First-principles data

Crystal, Space group, Case, Theory, Remark, Result
MnNa2TeO6, R3, -, r2SCAN+U, -, modulus of elasticity in shear 47 GPa; E 121 GPa
SrCa3Si2, P21/m, -, HSE, -, theoretical band gap 0.78 eV
Y5Bi4Te, I4/m, (001) surface, r2SCAN+rVV10, -, surface energy γ 0.65 J m⁻²
Cd3Li, P63/mmc, -, r²SCAN, -, magnetization M 0.00 μB/atom
PtSrGe2, Cmcm, -, "r2SCAN, from the Fermi surface", -, mean free-carrier plasma frequency ω_pl 4.39 eV
MgHfPt2, Fm-3m, -, r²SCAN, -, ρ_calc 14.48 g/cm^3; signed distance to the hull of all other phases (positive above) 9 meV/atom; cohesive energy per atom 5.92 eV/atom; density of states at the Fermi level 0.44 per eV per atom
La5AsTe4, Immm, -, r²SCAN, -, magnetization M 0.00 μB/atom
Ba2TeI2, P-3m1, -, r2SCAN+rVV10, -, modulus of elasticity in shear 8 GPa; E 20 GPa
TaTiN, P4/nmm, -, "r2SCAN, for the best-conducting or the mean polarisation", above a zero of ε1 at 2.51 eV that is too damped to count, first plasmon energy E_p (best-conducting or mean polarisation) 14.57 eV
ordered HgTe0.25Se0.75, Pmn21, -, r2SCAN+rVV10, -, magnetization M 0.00 μB/atom
SnIn2Se, I-42d, -, Boltzmann equation in r2SCAN, without scattering by electrons, "anisotropy factor κ_lat(max)/κ_lat(min) at T = 300 K from the BTE with the r2SCAN meta-GGA 1.06; lattice thermal conductivity along the least conductive direction at 300 K (BTE, r2SCAN) 3.79 W/m-K; average lattice thermal conductivity at 300 K from the Boltzmann transport equation with r2SCAN 3.94 W/m-K"
HfK3S3, C2/m, -, r2SCAN+rVV10, -, magnetization M 0.00 μB/atom
orthorhombic ZnSiN2, -, "wavelength: 248, thickness: 2000, diameter: 80, bias: 5, gap: HSE06, bands: semilocal, electron mobility: 10000", "a photodiode's simulation (drift-diffusion from r2SCAN and HSE06, with an input set by hand)", with an input set by hand, QE at 248 nm 0.00 %; η × f_3dB 0.00 GHz
Zn6Ba5, Cmmm, -, "r2SCAN+rVV10, from the Fermi surface", -, mean free-carrier plasma frequency ω_pl 2.49 eV
Al2Mg2S5, P-3m1, -, Boltzmann equation in r2SCAN+rVV10, -, "coherence fraction κ_C/(κ_P + κ_C) at 300 K from r2SCAN BTE calculations 1.69 %; r2SCAN+rVV10 anisotropy ratio (max/min) of the lattice thermal conductivity at 300 K 10.5; lattice thermal conductivity along the least conductive direction at 300 K (BTE, r2SCAN) 1.46 W/m-K; average frequency-normalised phonon broadening at 300 K from r2SCAN including dispersion interactions 1.3 %; average lattice thermal conductivity at 300 K from the Boltzmann transport equation with r2SCAN 10.75 W/m-K"
(100) eta-Fe3Mo3N surface, Fd-3m, -, r²SCAN, -, surface energy γ 2.76 J m⁻²